Within r²SCAN, YAg6Zn6 (space group Immm) is found to have an elastic constant (C44) of 21.5 GPa, an elastic constant (C55) of 21.9 GPa and an elastic constant (C66) of 23.9 GPa.

Pd5AlTe (space group P4/mmm) was studied in r²SCAN, where its permittivity at 633 nm (ε1) equals -13 and its permittivity at 633 nm (ε2) equals 24.